When the 119Sn Mössbauer spectrum of Rh3Sn in I4/mmm is calculated with r2SCAN, the isomer shift against CaSnO3 or SnO2 (Sn) is 1.34 mm/s, the quadrupole splitting (Sn) is 0.16 mm/s, the field gradient Vzz (Sn) is -1.89 ×10²¹ V/m² and the field gradient's asymmetry (Sn) is 0.00. We ran r2SCAN on the 119Sn Mössbauer effect in Li₄Sr₂PbSn in Pmm2, orthorhombic and found that its isomer shift against CaSnO3 or SnO2 (Sn) is 1.77 mm/s, its quadrupole splitting (Sn) is -0.63 mm/s, its field gradient Vzz (Sn) is 7.61 ×10²¹ V/m² and its field gradient's asymmetry (Sn) is 0.04. We ran r2SCAN on the 119Sn Mössbauer effect in La₄InSnN in Cmcm, orthorhombic and found that its isomer shift against CaSnO3 or SnO2 (Sn) is 1.84 mm/s, its quadrupole splitting (Sn) is 0.59 mm/s, its field gradient Vzz (Sn) is -6.98 ×10²¹ V/m² and its field gradient's asymmetry (Sn) is 0.32. When the 119Sn Mössbauer effect in Ti₂AgSn in P4/mmm, tetragonal is calculated with r2SCAN, the isomer shift against CaSnO3 or SnO2 (Sn) is 1.61 mm/s, the quadrupole splitting (Sn) is 1.01 mm/s, the field gradient Vzz (Sn) is -12.2 ×10²¹ V/m² and the field gradient's asymmetry (Sn) is 0.00.